{"compound": "AlGa4BN6", "space_group": "R3, no. 146", "system": "at 4 GPa", "method": "PET-OMAD-S (machine-learned potential)", "min. optical phonon freq. at Γ (imag. as negative) [1/cm]": 157.2}